We ran HSEsol on a thin film exposing the (110) face of MnNi₂Al₃ (thickness ~8 Å, Ga replacing the outermost Al atoms) and found that its N(E) within ~0.2 eV of E_F is 0.277 states/eV per atom, its DOS spin polarization near E_F is 0.04 % and its highest spin moment of any atom is 3.952 Bohr magnetons.
When the MgZr₄Zn(110) surface (space group No. 123) (6.6 Å thick film) is calculated with PBEsol, the workfunction is 3.8 eV.